Cu2ICl3 in Pm; r2SCAN+rVV10; net moment 0.00 μB/atom
CuF6Sn in No. 2; r2SCAN; net moment 0.00 μB/atom
Au2Ba8InPt in No. 10; r2SCAN; net moment 0.04 μB/atom
HfMn2Si2 in I4/mmm; r2SCAN; net moment 0.87 μB/atom
URh2Zn20 in Fd-3m; r2SCAN; net moment 0.11 μB/atom
Fe2Re3 in No. 213; r2SCAN; net moment 0.76 μB/atom
Ba3P3Ti in No. 64; r2SCAN+rVV10; net moment 0.11 μB/atom
NbFeRh6 in P4/mmm; r2SCAN; net moment 0.50 μB/atom
AcAg2HgF8 in P-1; r2SCAN; net moment 0.08 μB/atom
Cl5CsFeRb2 in No. 140; r2SCAN+U+rVV10; net moment 0.00 μB/atom
Ca2Cl9Cs3Pu in No. 164; r2SCAN+U; net moment 0.40 μB/atom
Na4Pu3S8V in No. 166; r2SCAN; net moment 1.06 μB/atom
Cu2TiZn3 in No. 123; r2SCAN; net moment 0.00 μB/atom
Ag2AlSnSe4 in I-4; r2SCAN+rVV10; net moment 0.10 μB/atom
KNa2UBr6 in R3; r2SCAN+U; net moment 0.30 μB/atom
Cr2Li5O12V5 in No. 1; r2SCAN+U; net moment 0.00 μB/atom
FeIn3Y8 in No. 186; r2SCAN; net moment 0.06 μB/atom
C4Mn3O12Pb in No. 155; r2SCAN+U; net moment 0.00 μB/atom
CoPdZn6 in P4/mmm; r2SCAN; net moment 0.00 μB/atom
Gd2LiO6Os in No. 14; r2SCAN; net moment 0.00 μB/atom
CrTa4 in No. 87; r2SCAN; net moment 0.00 μB/atom
Nb3Se6Ta in No. 182; r2SCAN; net moment 0.00 μB/atom
BBaFeO9P2 in No. 2; r2SCAN+U; net moment 0.00 μB/atom
Ca3O12V4Y in No. 6; r2SCAN+U; net moment 0.00 μB/atom
HfN2Zr3 in No. 164; r2SCAN; net moment 0.13 μB/atom
MnN3Sr3 in No. 63; r2SCAN; net moment 0.00 μB/atom
MnNb4Si in No. 124; r2SCAN; net moment 0.00 μB/atom
Cu3GeMn2 in No. 194; r2SCAN; net moment 0.00 μB/atom
CrF5Rb in No. 26; r2SCAN+U; net moment 0.00 μB/atom
BFe2Nb in No. 63; r2SCAN; net moment 0.00 μB/atom
CeIr3 in No. 194; r2SCAN; net moment 0.02 μB/atom
FeLaN4Zr2 in No. 63; r2SCAN; net moment 0.00 μB/atom